Calculations on a T-phase (P42/nmc) ZrO2 (101) film with 6 layers of metal ions and vacuum on both sides ((hkl) on the 3.6 × 3.6 × 5.2 Å cell, 2 H2O taken up per face, 2 La replacing Zr plus 1 O vacancy per 45 Å² in-plane cell, dopants in the mid-film layers) with r2SCAN+rVV10 (remark: not checked against measurements) yield an average effective coordination number (ECN) of lanthanum atoms of 7.75, a mean La–ligand bond length of 2.441 Å, an average Bader charge of La of 2.15 e, a min. La–La pair distance of 3.82 Å, a distance from the O vacancy to the nearest La atom of 4.02 Å and a mean Δ(bond vector) far from dopants of 0.14 Å.
Calculations on a freestanding (110)-oriented rutile GeO2 (P42/mnm) film 6 cation layers thick (2×1 cell, bare, 2 La_Ge + 1 V_O per 36 Å² cell, dopants in the second cation layer) with r2SCAN+rVV10 (remark: not checked against measurements) yield an average effective coordination number (ECN) of lanthanum atoms of 7.35, a mean La–ligand bond length of 2.513 Å, an average Bader charge of La of 2.26 e, a min. La–La pair distance of 3.93 Å, a distance from the O vacancy to the nearest La atom of 0.98 Å and a mean Δ(bond vector) far from dopants of 0.01 Å.